DFT results

With r²SCAN+rVV10, we obtain for t-Hf0.5Zr0.5O2:Ho (P42/nmc) with 6.25% Ho on the cation sublattice and 1.56% charge-compensating V_O on the O sublattice (stress-free, Hf15Zr15Ho2O63 SQS supercell, one configuration) an average bond length of O of 2.159 Å. Calculations on t-HfO2:Ca (P42/nmc) with 6.25% Ca on the cation sublattice and 3.12% charge-compensating V_O on the O sublattice (coherent with the (111) plane of the polar phase at 0% biaxial strain, in its own most stable orientation, one SQS supercell (Hf30Ca2O62)) with r²SCAN+rVV10 (remark: the tetragonal cell is distorted, and is tetragonal only on average) yield an average bond length of O of 2.143 Å.